Simulation summary

formula  symmetry  functional  remark  excess enthalpy over a mechanical mixture of C2/m NbPt7 and C2/m CrPt7 [meV atom⁻¹]
NbCrPt14  P-1  HSE06  doubtful: it includes the strain energy of another functional's geometry  0.421